crystal; system; functional; remark; base-10 logarithm of the ZPE-inclusive rate prefactor in s⁻¹ at 25 °C; log10 of the reaction rate constant k in s⁻¹ at 400 °C, starting from the molecular precursor state beside the bond; log10 of the number of reactions per bond per second at 400 °C when equilibrated with the gas at 1 bar; base-10 logarithm of the ZPE-inclusive rate prefactor in s⁻¹ at 400 °C; log10 of the reaction rate constant k in s⁻¹ at 900 °C, starting from the molecular precursor state beside the bond; log10 of the number of reactions per bond per second at 900 °C when equilibrated with the gas at 1 bar
ordinary-density a-SiO₂ constructed with a bond-switching algorithm; reaction Si-O + HCl → Si-Cl + H-O of one molecule with one Si-O bond, attack on the Si of an SiO4 unit at one 1.64 Å bond chosen for a low saddle point, leaving O shared by 2 Si with a bridging angle of 113°; transition-state theory on r2SCAN+rVV10; "not checked against measurements; the glass is a bond-switching model; rough, as the saddle's unstable mode wasn't resolved; no tunnelling or back reaction"; 12.1; 4.3; -0.4; 12.0; 7.5; 2.1